First-principles data

r2SCAN ΔSCF run on InGaZnO4 [P2/m], Li on Zn's site next to Mg on Zn's site, Ga and Zn ordered in rows, charge -1, atom: Mg with 5 O at 1.96 to 2.15 Å, part of the defect (remark: such values missed their lab check, which had only other elements; the frozen core may make Mg's shifts 10 to 20% too large) finished: Mg 2p XPS chemical shift vs. Mg on the Zn site (q = 0) = -0.46 eV, initial-state component of the Mg 2p XPS chemical shift, referenced to magnesium substituting for zinc in the 0 charge state = -0.46 eV, final-state contribution to the Mg 2p core-level shift relative to Mg on the Zn site in charge state 0 = 0.00 eV
RPBE ΔSCF on r2SCAN+rVV10 geometries run on Ru(0001) with one fcc-bound H atom per top-layer Ru atom, O atom (in C2H2F3O2; bonded to C, and to 3 Ru of the surface) of reacted CF3COOH (turned into C2H2F3O2 (with H from the slab, on Ru)), coverage 0.99 per nm² (remark: not checked against measurements; other products may be lower) finished: O 1s core-electron binding energy shift (ΔCEBE) relative to O bound to C in an isolated CF3COOH molecule once the adsorbate-free substrate's work function is added = -3.12 eV
HSE06-D3//r2SCAN+rVV10 run on 1,2,4-triazole adsorbed on hydroxylated monoclinic HfO2(-111), with 2.3 terminal OH and 2.3 bridging OH per nm², coverage 0.76 per nm², intact (remark: not checked against measurements) finished: E_slab+ads − E_slab − E_ads,free = -1.65 eV
r2SCAN+rVV10 run on α-cristobalite SiO2(101) with 4.9 single silanols per nm², after adsorbing 2.5 HF per nm², 1.63 nm² cell finished: mean net atomic charge (Bader) of added H with 1 O neighbors = 0.63 e, d_H-O (avg.), added H bound to 1 O = 0.973 Å
rev-vdW-DF2 run on substitutional Br impurity at a lattice site 4.0 Å beneath the (110) surface of Rh (remark: this method missed its lab check on pure metals) finished: substitution energy of Br for Rh (Br referenced to gas-phase HBr minus ½ H2, Rh to solid Rh) = 2.94 eV, solute segregation energy (zero at the corresponding site 5.2 Å deep, negative where this site is more stable) = -0.06 eV
r2SCAN+rVV10 run on wurtzite AlN alloyed with Mg and Zr at 8.33% and 8.33% of the cation sites, respectively, (0001) film at +1% biaxial strain, one quasi-random Al40Mg4Zr4N48 cell finished: mean net Bader charge of Al = 2.50 e, mean net Bader charge of Mg = 1.70 e, mean net Bader charge of Zr = 2.30 e, mean net Bader charge of N = -2.41 e
DFT (LDA) run on rutile TiO2 with 2 B for Ti and 1 O vacancy in 12 formula units, lowest arrangement found, stress-free, space group P1, the ideal rutile cell's axes a ≤ b, single domain at 0 K and fixed strain (remark: the same calculation in r2SCAN+rVV10 missed its lab check; the rutile cell is partly reconstructed; the rutile cell can't hold a distortion that may lower it; the cell is polar, so this may be a frozen ferroelectric's response; undoped rutile TiO2 comes out much too soft) finished: avg. static dielectric constant κ = 63.8, a-axis static dielectric constant = 55.2, static dielectric constant along b = 67.0, static dielectric tensor component εcc = 69.1
DLPNO-CCSD(T)/CBS//B3LYP-D4 plus ωB97M-V/SMD solvation run on the aqueous cleavage of the Si-O bond of Si(OH)F2-OSiH3 (a cluster model of SiO2) by F⁻, 3 further explicit waters, etchant at 1 mol/L, associative path (remark: this method missed its lab check) finished: Gibbs free energy of the fourth transition state (Si-O bond cleavage) relative to the separated reactants at 25 °C = 44.4 kJ mol⁻¹, relative free energy of the product complex (PC) at 25 °C, with the sum of the isolated reactants set to zero = -3.1 kJ mol⁻¹
r2SCAN+rVV10 run on β-Si3N4(0001) with 6.0 NH2 and 6.0 NH per nm², band of the symmetric N-H stretch of weakly hydrogen-bonded NH2 bonded to Si (2 modes per cell) at the reacting site after the step N-MoF5* + N2H4 → N-MoF4(NHNH2)* + HF (earlier: MoF6 binds at N-H and loses F as HF; one surface proton had also moved), 1.5 nm² cell (remark: not checked against measurements; the product may have lower forms) finished: infrared intensity per cell for polarization perpendicular to the surface = 3.5 km/mol
HSE06-D3(BJ) on r2SCAN+rVV10 geometries run on one N atom on free-standing pristine graphene, at the transition state for passing through (remark: bonds of the sheet break open; the spin state depends on the k-mesh) finished: net spin moment = 1 μB
CCSD(T)//ωB97X-D3(BJ) run on the gas-phase dissociative electron attachment e⁻ + CHClBr → CClBr⁻ + H (remark: not checked against measurements) finished: Eth (thermochemical, 0 K) = 1.88 eV
LAK ΔSCF on r2SCAN geometries run on monoclinic HfO2(010) between W(110) electrodes, O atom (bonded to 2 Hf at 2.08 to 2.18 Å and 2 W at 2.18 to 2.22 Å; 1.7 Å into the monoclinic HfO2(010) from the electrode's outer plane) in a stack (remark: atoms' shifts narrowly missed their lab check; one small model of the interface; the shift's zero is unsure by a few tenths of an eV) finished: ΔEB(O 1s) relative to the m-HfO2(010) average taken 3–5.5 Å from the metal electrode = 0.28 eV
r2SCAN+rVV10 run on pristine RuAl (110) facet, O atom (bonded to C and Ti, and to Ru of the surface) of intact adsorbed Ti(OMe)4, coverage 1.00 per nm² finished: internuclear distance of the oxygen-carbon bond = 1.41 Å, internuclear distance of the oxygen-titanium bond = 1.97 Å, adsorbate–surface O–Ru bond length = 2.11 Å, height z (z = 0 at the top heavy atom of the adsorbate-free surface) = 2.2 Å
ωB97M-V/SMD//B3LYP-D4 run on second transition state in the aqueous cleavage of the P-O bond of PO(OH)2-OSi(OH)3 (a cluster model of phosphosilicate glass) by HF with H3O⁺, 3 further explicit waters, etchant at 1 mol/L, its parts already together, associative path; at this point: H transfer finished: Wiberg bond index of the P–O bond to the leaving group = 0.63, IAO net charge q(P) of the central atom = 2.27 e, IAO charge q(O) of the leaving atom = -1.00 e
r2SCAN+rVV10 run on cross-layer V_S–P_S complex in freestanding single-layer 2H-WS2 finished: favoured charge state q for EF in the middle of the gap = -1 e
DFT-r2SCAN run on amorphous HfO2 between Ti3AlC(001) electrodes, Al atom (bonded to 7 Ti at 2.64 to 2.84 Å, 1 Al at 2.83 Å and 1 Hf at 3.12 Å; bonded to the added Al; in the electrode's outer plane) at Al on Ti's site (in the electrode's outer plane) in a stack (remark: one small model of the interface; the stack's own moments are left out) finished: Al Bader charge (ground state) = -1.19 e
r2SCAN on rescaled PBEsol geometries run on CoAl [Pm-3m], free-standing 1.27 nm diameter [100] nanowire, 32 atoms per repeat, as Al16Co16, in a competing spin state with moments of up to 1.74 μB that sum to 5.3 μB finished: relative energy per cell of 32 atoms (reference spin state: largest moment 1.74 μB, sum of moments 5.08 μB) = -0.002 eV
LC-ωPBE-D3(BJ)/SMD//B3LYP-D4 run on aqueous-phase reaction between HCl and SiF3(OSiH3) forming SiF3Cl and SiH3(OH), undissociated molecules at 1 mol/L in pure water, no explicit solvent (remark: checked against only a few measurements) finished: free energy of reaction ΔGr (T = 25 °C) = 34.2 kJ mol⁻¹
DFT-r2SCAN run on Pt [Fm-3m], interstitial H, most stable site, H next to 4 Pt, H taken from H2 gas (remark: run without spin, though r2SCAN would give the crystal moments) finished: solution energy without ZPE correction = 0.52 eV, heat of solution with zero-point correction = 0.57 eV
ωB97M-V//ωB97X-D3(BJ) run on gas-phase fragmentation of precursor ion [Fe(CO)4(PH3)]⁻ (a loose complex) to product ion [Fe(CO)3(PH3)]⁻ by neutral loss of CO (remark: not checked against measurements; the double hybrid and the other functionals disagree) finished: dissociation energy (T = 0 K) = 0.85 eV
r2SCAN on r2SCAN+rVV10 geometries run on amorphous As2Se3, reaction As-As + H2O → As-OH + H-As of one molecule with one As-As bond, mean over 3 typical bonds (remark: barely checked against measurements; a learned potential made the glass; probably about 0.2 eV too low, to judge by coupled cluster on molecules; many such bonds gave no path; at some sites the attacked bond doesn't fully break; at some sites a higher saddle may lie on the way) finished: barrier height ΔE‡ relative to the infinitely separated molecule and glass = 2.06 eV, reaction barrier measured from the molecule's most stable state beside the bond = 2.33 eV
G0W0 from r2SCAN + r2SCAN relaxation energies run on alpha-Ga2O3 [R-3c], boron substituting for oxygen (BO) (remark: an unsure finite-size correction; the host's gap may be too narrow; the carriers probably lie mostly on the host's atoms; not converged with the cell's size; not checked against measurements) finished: charge-state transition level (+5/+3) referenced to the VBM = 2.10 eV
a collision-limit estimate on CCSD(T)//PBE0-D3(BJ) run on the gas-phase reaction ZnMe(NSi2H6) → ZnMe + NSi2H6, NSi2H6: disilylamido (remark: not checked against measurements) finished: log10 of an upper bound on the high-pressure rate constant in s⁻¹ at 200 °C = -27.7, log10 of an upper bound on the high-pressure rate constant in s⁻¹ at 300 °C = -19.6, log10 of an upper bound on the high-pressure rate constant in s⁻¹ at 400 °C = -13.9
r2SCAN ΔSCF on HSE06 geometries run on Hf0.5Zr0.5O2 (orthorhombic, (100) orientation) on SiO2 (amorphous), Zr atom (bonded to 6 O at 2.03 to 2.29 Å and 1 H at 2.15 Å; bonded to the added H; 1.1 Å into the orthorhombic Hf0.5Zr0.5O2 from the interface) at interstitial H (charge -1; 0.4 Å into the amorphous SiO2 from the interface) in a stack (remark: atoms' shifts narrowly missed their lab check; one small model of the interface; the alloy is an ordered stand-in) finished: ΔEB(Zr 3d) relative to the same atom in the defect-free system = -0.40 eV